Formula  System  Theory  Remark  Fermi contact hyperfine constant of ⁷⁵As [MHz]  ⁷⁵As anisotropic hyperfine constant b (A∥ = a + 2b) [MHz]
gallium arsenide  complex formed by a Ga vacancy and As on the Ga site (VGa–AsGa), charge -2, spin 1/2, about Cs symmetry, nucleus: As with 3 Ga at 2.47 to 2.51 Å and 1 As at 2.54 Å, 4.19 Å from the atom with the most spin, mean of 2 alike  HSE06 hybrid DFT  the isotropic part lacks core polarization; in a test radical the isotropic part was over 25% off the all-electron value  177  47.9